First-principles data

Crystal; Space group; System; Method; Remark; Isotropic hyperfine interaction with the ²⁹Si nucleus [MHz]; b(²⁹Si) (A∥ = a + 2b) [MHz]
4H-SiC; P63mc; B on C's site next to Si on C's site, 4H polytype, charge 0, spin 1/2, on the quasi-cubic site of C and the quasi-cubic site of C, about C1 symmetry, nucleus: Si with 3 C at 1.87 to 1.88 Å and 1 Si at 2.20 Å, 4.91 Å from the atom with the most spin; r2SCAN on HSE06 geometries; the isotropic part lacks core polarization; -34.6; -8.91
Si; -; Te at a substitutional site next to Ga at a substitutional site, charge 0, spin 1/2, about C3v symmetry, nucleus: Si with 4 Si at 2.36 Å, 4.48 Å from the atom with the most spin, mean of 3 alike, the higher in isotropic coupling's size of 2 such; PBEsol on HSE06 geometries; "the cell is far too small for this state; sensitive to the k-mesh; the isotropic part lacks core polarization"; -24.8; 0.05
beta-Si3N4; P63/m; Si on N's site next to Ti on Si's site, charge +3, spin 1, on the N site with 3 Si at a mean 1.74 Å, about Cs symmetry, nucleus: Si with 3 N at 1.70 to 1.75 Å, 2.71 Å from the atom with the most spin, mean of 2 alike; HSE06; the isotropic part lacks core polarization; -9.10; -2.45